Computed values

Compound; Space group; System; Method; Remark; Result
moncheite (PtTe2); -; (11-20) surface plane, film thickness 10.1 Å; DFT-PBEsol; doubtful: it includes the strain energy of another functional's geometry; surface energy per unit area 0.92 J/m²
Cs2HgGeCl6; No. 38; neutral Cu interstitial defect (Cu_i), 30-atom supercell, referenced to the pure elements; DFT-PBE; doubtful: it includes the strain energy of another functional's geometry; defect formation energy 1.79 eV